Calculations on Sr3Mg2RuO3 (space group #129) with r2SCAN+rVV10 yield a density of 5.05 g/cm³, an energy above competing phases of 106 meV/atom, a cohesive energy of 4.70 eV/atom and a states at Fermi level of 0.12 per eV per atom.